crystal  space group  method  electric field gradient V$_{zz}$ at the Ta site [10²¹ V/m²]  η$_Q$(Ta)  ¹⁸¹Ta NQR transition frequency ν(±5/2 ↔ ±7/2) [MHz]  ¹⁸¹Ta quadrupole coupling constant [MHz]
Pt$_3$Ta  P2$_1$/m, monoclinic  r²SCAN+rVV10  7.33  0.26  119.51  561.55
CoTa$_2$  I4/mcm, tetragonal  r²SCAN+rVV10  12.28  0.35  199.12  941.09